Calculated properties

CdCl2OPb in P2_1/c / SOGGA / computed width of the largest electronic gap close to E_F 3.266 eV / computed highest occupied to lowest unoccupied eigenvalue gap 3.266 eV
beta-Si3N4 in P63/m, Nb substituting for Si, 4.17% Nb / r2SCAN+rVV10 / net spin magnetisation per cell 1 Bohr magnetons